DFT results

Calculations on AsGaGe (Pmn21) with r2SCAN+rVV10 yield a phonon thermal conductivity κ_ph in the direction where it is highest, from the Boltzmann equation with r2SCAN at 300 K of 38.48 W/m·K. Calculations on Ga4Sb3Se4 (P312) with r2SCAN+rVV10 yield a magnetic moment per atom of 0.0 μB per atom. With r2SCAN+rVV10, we obtain for the (100) surface of Mg2Zn2N2IBr (Pbca) a surface energy per unit area of 0.9 J/m². With r2SCAN with the gap of HSE06, with independent particles, we obtain for CoMnSi4 (I41/acd) an imaginary part of the film's refractive index at 365 nm of 2.35 and a real part of the film's complex refractive index at 365 nm of 3.84.